Crystal & Symmetry & Theory & Remark & Formation energy [eV/atom] \\
\hline
trigonal YLa & P$\bar{3}$m1, #164 & WC & doubtful: it includes the strain energy of another functional's geometry & 0.05 \\